Calculations on a neutral Cu vacancy defect (VCu) (site 1 of 2) in MgCu2 (P63/mmc) (periodic cell with 36 atoms) with DFT-PBEsol yield a density of electronic states g(E) within roughly 0.4 eV on either side of the Fermi level of 0.377 states/eV per atom. Calculations on a Sn-on-Al substitution (SnAl) (6-fold site) in La3NiAl5 (P-62m) (dopant: Sn, 20%) with v2-sregTM yield a density of electronic states g(E) within roughly 0.4 eV on either side of the Fermi level of 0.616 states/eV per atom.